Calculated properties

Crystal	Symmetry	Theory	Result
Au6PdCr2	C2/m, monoclinic	r2SCAN	avg. Bader charge (Cr) 0.99 e; avg. Bader charge (Pd) -0.17 e; avg. Bader charge (Au) -0.30 e
MgSO3	Pnma, orthorhombic	r2SCAN	volume per atom 12.7 Å3/atom
GaZnAgTe3	Cm, monoclinic	r2SCAN+rVV10	avg. Bader charge (Ag) 0.13 e; avg. Bader charge (Zn) 0.59 e; avg. Bader charge (Ga) 0.72 e; avg. Bader charge (Te) -0.48 e
GaZn11La	C2/m, monoclinic	r2SCAN	La-5d N(EF) per eV per La atom 0.57; La-4f N(EF) per eV per La atom 0.11; Zn-3d N(EF) per eV per Zn atom 0.007; Ga-4s N(EF) per eV per Ga atom 0.059; Ga-4p N(EF) per eV per Ga atom 0.28